crystal, system, functional, remark, energy of the strained cell relative to the stress-free cell [meV per formula unit], in-plane stress (σxx + σyy)/2 (tensile positive) [GPa]
anatase cell of 8 TiO₂ units with 1 of its titanium atoms replaced by tin, "(101)-oriented film under +2% biaxial strain, space group Cm", r2SCAN+rVV10, not checked against measurements, 25.1, 5.6
perovskite LaAlO3, "(001) film at +3% biaxial strain, space group Imma", GGA-PBEsol, not checked against measurements, 94.0, 9.2